First-principles data

compound & space group & case & theory & result & observed \\
\hline
Ti2TaVC4 & R-3m & - & r²SCAN & lattice parameter a 3.061 angstrom; unit-cell edge length c 29.81 angstrom; ρ_calc 7.738 g cm⁻³; mean nearest-neighbour distance 2.151 angstrom & - \\
Pb2CdSnSe4 (lead cadmium tin selenide) & R-3m & - & r²SCAN & lattice parameter a 4.252 angstrom; unit-cell edge length c 41.68 angstrom; ρ_calc 7.338 g cm⁻³; mean nearest-neighbour distance 2.976 angstrom & - \\
Mo3Ir & Pm-3n & +1% uniaxial strain along [111] & r²SCAN & lattice parameter a 4.972 angstrom; ρ_calc 12.97 g cm⁻³; mean nearest-neighbour distance 2.557 angstrom; smallest first-neighbour distance of iridium 2.772 angstrom; maximum distance from Ir to its first-shell neighbors 2.787 angstrom; mean transverse normal strain -0.349 % & unstrained Mo3Ir (A15, Pm-3n): a = 4.959 Å \\
In2ZrF6 (indium zirconium fluoride) & P-3m1 & - & r2SCAN+rVV10 & lattice parameter a 6.101 angstrom; ρ_calc 4.577 g cm⁻³; mean nearest-neighbour distance 2.119 angstrom & - \\
NaMgCuF6 (sodium magnesium copper fluoride) & P312 & - & r²SCAN & lattice parameter a 5.110 angstrom; unit-cell edge length c 4.857 angstrom; ρ_calc 3.399 g cm⁻³; mean nearest-neighbour distance 1.950 angstrom & - \\
ordered Cd0.2Zn0.8S & R3m & - & r²SCAN & lattice parameter a 3.865 angstrom; unit-cell edge length c 47.88 angstrom; ρ_calc 4.296 g cm⁻³; mean nearest-neighbour distance 2.348 angstrom & - \\
Sr4Al6O12Te & I-43m & - & HSE06 & lattice parameter a 9.388 angstrom; ρ_calc 3.339 g cm⁻³; mean nearest-neighbour distance 1.946 angstrom & - \\
Y2LuFeO (yttrium lutetium iron oxide) & P4/mmm & at 15 GPa & r²SCAN & lattice parameter a 4.535 angstrom; unit-cell edge length c 4.331 angstrom; ρ_calc 7.915 g cm⁻³; mean nearest-neighbour distance 2.400 angstrom; average of the 12 shortest interatomic distances from the Fe site 3.159 angstrom & - \\
LiO & C2/m & at 6 GPa & GGA-PBEsol & lattice parameter a 5.453 angstrom; unit-cell parameter b 3.432 angstrom; unit-cell edge length c 3.812 angstrom; ρ_calc 2.322 g cm⁻³; mean nearest-neighbour distance 1.702 angstrom; smallest first-neighbour distance of lithium 1.906 angstrom & LiO (P63/mmc) at ambient pressure: density = 2.36 g/cm³ (given as specific gravity) \\
Cd3SSeTe & Cm & - & r²SCAN & lattice parameter a 14.52 angstrom; unit-cell parameter b 4.381 angstrom; unit-cell edge length c 6.161 angstrom; ρ_calc 5.390 g cm⁻³; mean nearest-neighbour distance 2.616 angstrom; conventional unit-cell parameter β 115.1 ° & - \\
Sc2Se2Te & Immm & - & r²SCAN & lattice parameter a 3.984 angstrom; unit-cell parameter b 5.376 angstrom; unit-cell edge length c 12.67 angstrom; ρ_calc 4.595 g cm⁻³; mean nearest-neighbour distance 2.742 angstrom & - \\
Ga4PAsSb2 & R3m & at 6 GPa & r²SCAN & lattice parameter a 4.026 angstrom; unit-cell edge length c 39.64 angstrom; ρ_calc 5.626 g cm⁻³; mean nearest-neighbour distance 2.411 angstrom; smallest first-neighbour distance of antimony 2.520 angstrom; maximum distance from Sb to its first-shell neighbors 2.582 angstrom & - \\